crystal; space group; system; method; theoretical energy band gap [eV]
BaSr2AlO4F; I4/mcm; -1.6% biaxial strain in the (110) plane; r2SCAN meta-GGA; 5.09